* MgZn2Te3 (P21): M06-2X computed largest energy gap near the Fermi level 4.997 eV, computed HOMO-LUMO gap 4.997 eV
* lanthanum platinum germanide La2Pt2Ge3 (P2_1/m), gallium atom occupying a germanium lattice site (3-fold site), 1 of 12 replaced: HSE06 substitution energy E_sub 0.11 eV
* gold indium antimonide Au6In3Sb2 (P2_1/c): PET-OMat-S (machine-learned potential) volume 22.7 Å³/atom
* scandium oxide Sc4O (Pm-3m), neutral scandium-site vacancy (14-fold site), supercell size: 35 atoms: r2SCAN mean radial displacement of the defect's first coordination shell (positive outward) 0.343 Å, max. displacement of host atoms 0.423 Å
* TlGe3SbTe5 (Cm), neutral thallium self-interstitial, 30-site supercell, all Δμ = 0 relative to the elemental phases: MS2 (remark: doubtful: it includes the strain energy of another functional's geometry) energy of formation 0.50 eV
* Ga3NP2 (I-4m2), (100) surface, 3.6-Å-thick slab: SCAN electron affinity (EA) 4.00 eV
* nickel germanide Ni5Ge3 (P6_3/mcm), neutral nickel-site vacancy (8-fold site), supercell size: 32 atoms: PBEsol density of states N(E) averaged over approximately EF ± 0.4 eV 0.423 states/eV per atom
* ordered Sn0.2Si0.8C (Cm), neutral carbon-site vacancy (site 3 of 5), supercell size: 30 atoms: r2SCAN computed largest energy gap near the Fermi level 0.985 eV, computed HOMO-LUMO gap 0.704 eV
* intermetallic TaNi5 (C2/m), (100) surface, 15.2-Å-thick slab: r2SCAN+rVV10 work function φ 4.76 eV
* RbNaMg2P2 (P4mm), neutral Rb vacancy, 24-atom cell: PBEsol (remark: doubtful) total spin moment ms of the cell 0.407 μB, max. atomic spin moment ms 0.044 μB
* orthorhombic perovskite bismuth indate (Pna2_1), (100) surface, 6.0-Å-thick slab: r2SCAN surface energy γ 0.84 J/m^2
* Ga6PSb3As2 (C2): PBEsol longitudinal acoustic velocity (polycrystalline average) 4.513 km/s, transverse sound velocity vt of the polycrystalline aggregate 2.603 km/s, θD from the mean sound velocity 294.1 K
* ordered Sn0.4Si0.2Ge0.4 (P1), neutral silicon-site vacancy (next to 3 Ge and 1 Sn), 30-site supercell, all Δμ = 0 relative to the elemental phases: PBEsol energy of formation 0.63 eV
* Zr3WN6 (Cmc21), neutral W vacancy, 40-atom cell: HSE06 computed largest energy gap near the Fermi level 1.886 eV, computed HOMO-LUMO gap 1.886 eV
* intermetallic MgZrPdZn (F-43m), (110) surface, 4.6-Å-thick slab: HISS (remark: doubtful: it includes the strain energy of another functional's geometry) surface energy γ 1.45 J/m^2
* titanium telluride Ti5Te4 (I4/m), (101) surface, 13.8-Å-thick slab: LDA work function φ 3.81 eV
* intermetallic FePt2Ni (I-4m2), (100) surface, 7.4-Å-thick slab: AM05 density of states N(E) averaged over approximately EF ± 0.2 eV 1.140 states/eV per atom, electron spin polarization in an energy window around EF -48.30 %, max. atomic spin moment ms 3.211 μB
* YNbN2 (P63/mmc), (11-20) surface, 4.7 Å film: HISS computed electronic band gap 0.00 eV
* intermetallic HfNi6Ga6 (C2/m), germanium atom occupying a gallium lattice site (site 3 of 3), 1 of 12 replaced: PBEsol density of states N(E) averaged over approximately EF ± 0.4 eV 0.609 states/eV per atom
* intermetallic Ti3TaIn2 (P-3m1), (10-10) surface, 12.1-Å-thick slab: MACE-MPA-0 (machine-learned potential) surface energy γ 1.53 J/m^2
* ordered GaTe0.5Se0.5 (P3m1): r2SCAN+D3(BJ) unit-cell parameter a 3.920 Å, c lattice constant 16.45 Å, mass density 5.249 g/cm^3, average nearest-neighbor distance 2.495 Å, average layer-to-layer distance 8.225 Å
* LiSrCrF6 (P312): r2SCAN unit-cell parameter a 5.144 Å, c lattice constant 5.233 Å
* La3PdPtGe2 (C2/c): HSE06 computed electronic band gap 0.00 eV
* intermetallic Co2AgCu2 (R-3m), lithium atom occupying a silver lattice site, 1 of 7 replaced: r2SCAN+rVV10 density of states N(E) averaged over approximately EF ± 0.4 eV 0.529 states/eV per atom, electron spin polarization in an energy window around EF -50.57 %, total spin moment ms of the cell 25.25 μB, max. atomic spin moment ms 1.931 μB